First-principles data

## γ-tungsten oxide (W18O49)
r²SCAN+rVV10 results
W spin magnetic moment m_s: 0.00 μ_B